Simulation summary

Calculations on one impact of a neutral 25 eV H atom on a-SiO₂ with F (reconstructed) (incident along the normal, on a line that passes 0.56 Å from F 1.4 Å below the top and 0.92 Å from Si 2.3 Å below the top, slab at 0 K, depths below the host's highest atom, negative above it) with r2SCAN molecular dynamics (remark: one trajectory, not a mean; a learned potential made the glass) yield an increase in potential energy at t = 6.2 fs of 4.52 eV, an increase in potential energy at t = 7.2 fs of 3.31 eV, an increase in potential energy at t = 19.7 fs of 8.83 eV, an increase in potential energy at t = 26.8 fs of 20.24 eV, an increase in potential energy at t = 33 fs of 6.86 eV and an increase in potential energy at t = 50.6 fs of 6.02 eV. With r2SCAN molecular dynamics, we obtain for the recoil ejection of SiI from the surface of dimerized Si(100) (2×1) carrying 3.4 I atoms/nm² on former H sites of an adlayer of one H per dimer atom (kick along the outward normal to the group SiI as a whole, which has 3 Si-Si bonds to the surface and whose Si lies 2.27 Å below the highest atom, 1.18 nm² cell at 0 K, one trajectory after a recoil of 31.27 eV) an increase in potential energy at t = 8.52 fs of 0.93 eV, an increase in potential energy at t = 17.23 fs of 2.69 eV, an increase in potential energy at t = 26.04 fs of 4.38 eV, an increase in potential energy at t = 34.98 fs of 5.48 eV, an increase in potential energy at t = 44.04 fs of 6.36 eV and an increase in potential energy at t = 53.25 fs of 7.08 eV. Calculations on the recoil ejection of H from the surface of fluorinated monoclinic HfO2(001), with 7.6 bridging F per nm², then modified (added HF: 0.9 per nm²) (kick along the outward normal to the H atom, which has 1 H-O bond to the surface and lies 0.04 Å below the highest atom, 1.06 nm² cell at 0 K, one trajectory after a recoil of 5.681 eV) with r2SCAN molecular dynamics yield an increase in potential energy at t = 1.79 fs of 2.46 eV, an increase in potential energy at t = 4.52 fs of 4.56 eV, an increase in potential energy at t = 9.25 fs of 5.24 eV and an increase in potential energy at t = 16.17 fs of 5.42 eV.